Q: What does r2SCAN give for intermetallic Y3Ir3Ga (Cmcm)?
A: The mean net atomic charge of Y from Bader analysis is 1.68 e, the mean net atomic charge of Ir from Bader analysis is -1.75 e and the mean net atomic charge of Ga from Bader analysis is 0.20 e.

Task: estimate the r2SCAN result for intermetallic FeNiRhIr (Pmm2).
Answer: elastic stiffness constant C44 172 GPa, elastic stiffness constant C55 106 GPa and elastic stiffness constant C66 176 GPa

Q: What does r2SCAN+U give for Li2CrP2O7 (P21)?
A: The P–O nearest-neighbor distance is 1.50 Å, the Li–O nearest-neighbor distance is 1.87 Å and the Cr–O nearest-neighbor distance is 2.00 Å.

Task: estimate the r2SCAN result for Y3Rh4Zn (R-3m).
Answer: formation energy per atom -0.76 eV atom⁻¹

Q: What does r2SCAN + SOC give for C7H3OClF2 (P-1)?
A: The magnitude of the valence-band spin splitting is 0.00 meV, the spin-splitting parameter α of the valence band is 0.00 eV Å, the conduction band spin-splitting energy is 0.00 meV and the spin-splitting parameter α of the conduction band is 0.00 eV Å.

Task: estimate the r2SCAN+U result for the lanthanum cobalt rhenium oxide La5CoRe3O16 (P-1).
Answer: N_V (300 K) 1.8e+20 cm⁻³, spacing between the uppermost valence band and the next one of like spin 0.15 eV and depth of the opposite-spin valence-band top below the VBM 0.29 eV

Q: What does HSE06 give for the iron vanadium oxide FeV2O6 (P1)?
A: The computed E_g^dir is 1.46 eV.

Q: What does r2SCAN give for PtSn5 (I4/mcm)?
A: The D(E_F) with spin-orbit interaction is 0.50 per eV per atom.